Calculated properties

unsupported 8-cation-layer (100) slab cleaved from ferroelectric o-ZrO$_2$ (Pca21), polar c axis, 2 O replaced with F (2 F per O) on each face of a 26 Å² surface cell
functional: r2SCAN+rVV10
remark: not checked against measurements; the k-mesh can miss a band edge
two-surface average ionization energy (IE): 9.45 eV
EA (average of both surfaces): 4.97 eV
calculated band gap (counting any surface states): 4.5 eV

IGZO (ZnInGaO$_4$) in R3m, no. 160, Sc$_\text{Zn}$ defect
functional: DD-RSH-CAM
remark: a further charge may be stable; this method missed its lab check
highest stable charge state: 1 e
lowest charge state that is stable: 0.00 e

methylated amorphous SiO2 (a model of SiOCH), with 2.8 Si-CH3 and 1.4 OH per nm², tricarbonyl(trimethylenemethane)ruthenium adsorbed on a full inhibitor layer of acetic acid (bound by AcOH + OH* → C2H3O2* + H2O; 0.7 per nm²), 1.45 nm² cell
functional: transition-state theory on r2SCAN+rVV10
remark: not checked against measurements; one patch of a glass that a learned potential made; the slab may have a lower form; with estimated vibrations
decadic logarithm of the molecular desorption rate constant in s⁻¹ at 150 °C: 12.7

the aqueous reaction HCl + Y(OH)2(OY(OH)2(H2O))(H2O) → YCl(OH)2(H2O) + Y(OH)3(H2O), undissociated molecules at 1 mol/L in pure water, no explicit solvent
functional: DLPNO-CCSD(T)/CBS//B3LYP-D4 plus ωB97M-V/SMD solvation
remark: checked against only a few measurements
Δ$_r$G(25 °C): -44.8 kJ mol⁻¹